DFT results

* GaHfOSe2 [P3m1]: a learned potential, on a structure that the potential relaxed and DFT didn't volume by a learned potential, on a structure that it relaxed and DFT didn't 20.25 Å³ per atom, formation energy by a learned potential, on a structure that it relaxed and DFT didn't -1.875 eV per atom, energy above rivals by a learned potential, on a structure that it relaxed and DFT didn't 50 meV per atom
* ZrV2O4 [P3121]: r2SCAN shear modulus 83 GPa, Young's modulus 216 GPa
* Ni2Pt [Cmcm]: r2SCAN volume 12.3 Å³/atom
* HoGaO3 [Pnma], (001) surface: r2SCAN surface energy 1.60 J/m2
* CdZrO3 [R-3]: HSE06 magnetic moment 0.00 μB/atom
* verneite (Na2Ca3Al2F14): r2SCAN shear modulus 29 GPa, Young's modulus 76 GPa
* CrICl (013) surface [Pmmn]: r2SCAN+rVV10 surface energy 0.14 J/m2
* ordered CdTe0.5Se0.5 [P-4m2]: r2SCAN+rVV10 formation energy -0.61 eV/atom
* CrZrO5 [Pnma]: r2SCAN formation energy -2.56 eV/atom
* KGaAs2O7 [P-1]: HSE06 calculated least direct gap 5.15 eV
* CmHf16V(CN2)9N18 [P3]: r2SCAN largest atomic moment 6.41 μB, magnetisation 0.00 T, lead of parallel spins over the best other order -1 meV per magnetic atom
* HfSnO4 [P21212], (011) surface: r2SCAN surface energy 1.61 J/m2